Calculated properties

DFT-r2SCAN gives Ti on the Sn site (Ti_Sn) in distrontium stannate in P42/ncm (substitution level 1/4) a ΔE_sub of -4.8 eV. r²SCAN+SOC predicts that the (11-20) face of Sr6Pt2Au in P-31m (7.4 Å slab) has an E_vac − EF of 2.5 eV. DFT-HSE06 gives Au substituting for Sn in PbSnS2 in P-1 (1 in 8) a calculated HOMO-LUMO energy gap ΔEHL of 0.000 eV. DFT-HSE06 gives trigonal lanthanum trifluoride an a-axis lattice constant of 7.200 Å and a lattice parameter c of 7.354 Å. In experiments on it, a = 7.186, c = 7.352 Å (tysonite, 288 K). DFT-HSE06 predicts that neutral antisite B on the Ni sublattice (B_Ni) (12-fold site) in Ni6BSi2 in P31m (27-atom supercell, referenced to the pure elements) (remark: doubtful: it includes the strain energy of another functional's geometry) has a defect formation energy of 1.4 eV. DFT-r2SCAN gives Ti6In6PN2 in C2/m a ρ_calc of 6.458 g/cm3, a mean nearest-neighbor separation of 2.420 Å, an a-axis lattice constant of 5.604 Å, a unit-cell parameter b of 9.705 Å, a lattice parameter c of 9.962 Å and a cell angle beta (conventional cell) of 100.8 deg. r²SCAN+D3(BJ) gives SrTl2O2 in R-3m an a-axis lattice constant of 3.603 Å and a lattice parameter c of 27.58 Å. DFT (LDA) predicts that the (100) face of In3NP2 in Imm2 (7.9 Å slab) has a calculated electronic band gap of 0.9 eV.